Calculations on the (111) facet of Al3Zn intermetallic (space group Pm-3m, cubic) (9.3 Å film) with PET-MAD-S 1.6 (machine-learned potential) yield a surface energy σ of 0.90 J/m^2.